[r²SCAN] TiB₂ (P6/mmm), AlB2-type structure, in shear on (0001) along [2-1-10], other stresses relaxed: normal strain ε_n across the shear plane at γ = 1.4% = 0.0 %, normal strain ε_n across the shear plane at γ = 3.5% = 0.1 %, normal strain ε_n across the shear plane at γ = 7% = 0.6 %, normal strain ε_n across the shear plane at γ = 10.5% = 1.3 %, normal strain ε_n across the shear plane at γ = 14% = 2.4 %, normal strain ε_n across the shear plane at γ = 17.5% = 3.6 %
[HSE06-D3(BJ)//r2SCAN+rVV10] otherwise clean Si₀.₅Ge₀.₅(001)-(2×1) coherently strained to Si (−2.0% strain), reaction SnH2* → SnH* + H* (decomposition of an adsorbed fragment; the group's H moves to a surface Si atom that is two bonds from its site) bridging the two atoms of one dimer (Si and Si), 2.36 nm² cell (remark: not checked against measurements; one random arrangement of the alloy): reaction energy = -0.59 eV
[LC-ωPBE-D3(BJ)/SMD//B3LYP-D4 with no outer waters] [Ti(H₂O)₆]^3+ + C₆H₄O₂^2- = [Ti(C₆H₄O₂)(H₂O)₄]^+ + 2 H₂O (aqueous), ligand, in any protonation state: catecholate (remark: the same calculation in ωB97M-V/SMD missed its lab check; the method's mean absolute error on like measurements is 10.4 log units): base-10 logarithm of the binding constant K at 25 °C = 42.3
[HSE] wurtzite AlN, complex of a Ti substitutional on Al and a Li substitutional on Al, charge -2, spin 1/2, about Cs symmetry, nucleus: Al with 4 N at 1.86 to 1.92 Å, 3.26 Å from the atom with the most spin, mean of 2 alike (remark: the isotropic part lacks core polarization): principal ²⁷Al hyperfine coupling of smallest magnitude = 9.19 MHz, intermediate-magnitude principal value of the ²⁷Al hyperfine tensor = 10.1 MHz, principal ²⁷Al hyperfine coupling of largest magnitude = 12.3 MHz
[GGA-PBEsol] amorphous Al₂O₃ with 7.2 OH/nm², band of the Al-O stretch of O bonded to two Al and Hf (one mode per cell) at the reacting site after the step O-H* + HfCl4 → O-HfCl3* + HCl, 1.1 nm² cell (remark: such values missed their lab check in r2SCAN+rVV10; one small patch, and a learned potential made the glass; other bonds also changed, which the equation doesn't show; the product may have lower forms): harmonic wavenumber = 666 cm-1
[HSE06 ΔSCF on r2SCAN+rVV10 geometries] HfO₂(1̄11) (monoclinic, fluorinated, F coverage 18.3 nm⁻²), surface Hf atom (bonded to 7 O and F; 5.5 Å below the adsorbate-free surface's top heavy atom) beside intact adsorbed HfI4, coverage 0.76 per nm² (remark: its lab check passed, but had no case like this; the surface is metastable, as it has a lower form; its calibration, in a metal, may not carry over; at best metastable, as a reacted form is lower; a bond of the surface opens; less sure for a transition metal in a compound): Hf 4f7/2 core-level binding energy (CLBE, from the surface's pre-adsorption vacuum level, aligned to one measured peak) = 23.85 eV
[HSE06 ΔSCF on r2SCAN geometries] non-crystalline Ga-Zn oxide of metal composition Ga:Zn = 5:1, O atom (of those within 4 Å) whose 1s level changes most at interstitial H (charge -1) (remark: not checked against measurements; a learned potential made the glass; some sites include a lasting rearrangement of the glass; most sites probably have a lower form): 1σ scatter in ΔE_B(O 1s) over 32 sites = 0.53 eV
[HSE06 ΔSCF on r2SCAN+rVV10 geometries] bare GaAs(110), Co atom (bonded to 7 C, and to Ga of the surface) of intact adsorbed CoCp(CO)2, coverage 0.74 per nm² (remark: not checked against measurements; less sure, as electrons probably drifted into a level that the hole pulls down; less sure for a transition metal in a compound): core-level cobalt 2p3/2 binding-energy shift relative to Co bonded to 7 C in gaseous CoCp(CO)2 = -0.47 eV
[HISS] Ga dangling bond with two As and one O back-bond near the Al₂O₃/Ga-terminated GaAs(001) interface, 0.8 Å into the GaAs from interface 1, the upper cation-terminated (001) face of GaAs against Al2O3, total charge 0, reaction: among the atoms of Ga-H + H′2, a step that breaks Al-H and H-H and forms Ga-H and H-H (remark: one path at one site in one model; a more direct path may be much lower; a doubtful saddle; no saddle lies above both ends; not checked against measurements): barrier height for the reverse reaction = 1.03 eV
[r2SCAN-D4//ωB97X-D3(BJ)] gas-phase dissociation AsMe2(OiPr) → AsMe(OiPr) + CH3 (remark: not checked against measurements): D_0 = 2.44 eV
[TASK on r2SCAN geometries] ZnTe (space group F-43m) doped with N to 1.1×10²¹ cm⁻³ (6.25% substitution of Te), periodic array of neutral dopants, at the undoped r2SCAN+rVV10 lattice, no spin-orbit coupling (remark: not checked against measurements): Fermi level penetration into the valence band (rigid bands of the pure host, same hole density) = 0.258 eV, density of states at E_F with the host bands unperturbed and E_F shifted to give the same hole concentration = 6.8e+21 per eV per cm³
[rev-vdW-DF2] the reaction Ir(MeCp)(chd)* → Ir(cyclo[C(CH2)CHCHCHCH])(chd)* + H* on Ir(211) precovered with 7.7 O per nm², 1.82 nm² cell, chd: 1,3-cyclohexadiene (remark: this method missed its lab check on clean surfaces' barriers): transition-state energy referenced to the vapour-phase reactant = -1.15 eV
[r2SCAN+rVV10] Ho-doped tetragonal (P42/nmc) HfO₂ with Ho on 6.25% of cation sites and compensating vacancies on 1.56% of O sites, stress-free, one quasi-random Hf30Ho2O63 cell (remark: not checked against measurements; 4f levels left out): computed energy gap (counting any defect levels) = 4.95 eV
[r²SCAN] amorphous In-Ga-Zn-O (In:Ga:Zn = 4:1:1), In atom (bonded to 5 O; 3.82 Å from the defect) at an O vacancy holding one H (charge +1; as H on metal; the missing O was bonded to 4 In; nearest metals In at 2.1 Å, In at 2.2 Å, In at 2.3 Å, In at 2.8 Å and In at 3.8 Å) (remark: not checked against measurements; a learned potential made the glass; without the cell's charged background, about 0.2 eV higher per unit of positive charge; with the core hole its sign may differ): ΔE_B(In 1s, initial state) with respect to the pristine-film In average = -0.13 eV, defect-induced initial-state shift in the In 1s binding energy of the same atom = 0.03 eV
[LDA on r2SCAN+rVV10 geometries] free-standing rock-salt (Fm-3m) MgO(100) slab with 7 cation layers, 3×3 cell, bare, doped with 1 Sr for Mg per 79 Å² cell, dopants in the outermost cation layer (remark: not checked against measurements): solution energy (taking up rock-salt SrO and giving off rock-salt MgO) = 0.008 eV per Sr, vacuum-level offset of the doped film minus that of the undoped film (dopant-side face relative to the opposite face) = -1.00 eV
[RPBE on rescaled rev-vdW-DF2 geometries] N out-diffusion at Sc-terminated ScSi(010), axes c < a < b, the most weakly bound atom of an adsorbed layer of 5.2 N atoms/nm² (3 per cell), with the others left on the surface, from its most stable site up to 2.15 Å deep to that on the surface (remark: not checked against measurements; a lower route may have been missed; not the effective barrier, as the route passes a lower minimum that would trap the atom): energy of the saddle point relative to the starting site, without zero-point energy = 0.08 eV
[HSE06-D3(BJ)//r2SCAN+rVV10] α-cristobalite SiO₂(101) with a surface NH₂ density of 4.9 nm⁻², etch step (*O)SiF3 + HF(g) + H2O(g) → *OH + H2O(g) + SiF4(g) (HF breaking the last Si-O back bond, with H2O as the proton's relay; once the site has reacted with 2 HF), 1.63 nm² cell (remark: r2SCAN+rVV10 missed its lab check on barriers; a better way to the gas may need less; a higher saddle may lie on the way; a lower path may exist; a proton is already shared or passed in the adsorbed state; the saddle covers only a later part of the step; the surface is metastable, as it has a lower form): maximum energy increase from any state to any later state along the reaction path, counting desorption = 1.39 eV
[r²SCAN] AlN (P63mc) at a doping level of 3.0×10²¹ cm⁻³ (6.25% substitution of Al by Sn), periodic array of neutral dopants, at the undoped r2SCAN lattice (remark: not checked against measurements): average relative change in lattice parameter for an unconstrained cell = 1.191 %, relative change in lattice parameter c on relaxing the cell = 1.896 %, strain ⊥ c expected on cell optimisation = 0.838 %, linear lattice dilation per unit dopant density = 3.96 Å³, computed ΔE_g from dopant-induced strain only = -0.271 eV
[optB88-vdW//rev-vdW-DF2] surface reaction SiN(CH₃)₂_ads → N(CH₃)₂_ads + Si_ads on CoSi₂(110) terminated by both Co and Si atoms (remark: the same calculation in rev-vdW-DF2 missed its lab check): E_TS − E_IS, with the adsorbed reactant as initial state = 0.94 eV
[HSE06 on r2SCAN geometries] non-crystalline In-Ga oxide of metal composition In:Ga = 1:2, O atom (bonded to 1 In and 3 Ga; 2.75 Å from the defect) at an O vacancy (charge +2; the missing O was bonded to 1 In and 2 Ga; nearest metals In at 2.4 Å, Ga at 2.5 Å, Ga at 2.6 Å, Ga at 2.8 Å and Ga at 3.2 Å) (remark: such values missed their lab check; a learned potential made the glass; includes a lasting rearrangement of the glass): ¹⁷O NMR quadrupolar coupling parameter C_Q = 3.86 MHz
[GGA-PBEsol] dimerized Ge(100) slab (2×1 reconstruction, one terminal H per dimer atom), band of the rock of CH3 bonded to N (mixed with the N-C stretch of CH2 bonded to C and N; the higher in wavenumber of 2 such; 2 modes per cell) at the reacting site after the step Ge-H* + Hf(NEtMe)4 → Ge-Hf(NEtMe)3* + HNEtMe, 1.3 nm² cell (remark: not checked against measurements; the product may have lower forms; rough, from few k-points): in-plane IR intensity per cell (x + y) = 180 km/mol
[RPBE on rescaled PBEsol geometries] Co (P6₃/mmc), freestanding 1.34-nm-diameter nanowire oriented along the [0001] direction, 54 atoms per repeat (remark: a lower magnetic state may have been missed): largest local magnetic moment on any atom = 1.84 μB, min. on-site moment μ_min (negative if antiparallel to μ_max) = 1.61 μB, summed site magnetic moments Σm_i per 54-atom cell = 93.36 μB
[r²SCAN] amorphous In-Ga-Zn-O (In:Ga:Zn = 5:1:6), In atom (bonded to 6 O at 2.05 to 2.40 Å), defect-free, quenched sample 6 (remark: such values missed their lab check, which had only other elements; a learned potential made the glass): quadrupole coupling constant C_Q of ¹¹⁵In = -329 MHz, η_Q = 0.19
[ωB97X-D3(BJ)] reaction of SiClF(CH₃)₂ with HF to form SiClF₂CH₃ and CH₄ in the gas phase: activation entropy at 298 K and 1 bar relative to the separated reactants on the singlet surface = -149.0 J/(mol K), ZPE contribution to ΔH‡ relative to the separated reactants on the singlet surface = 0.3 kJ/mol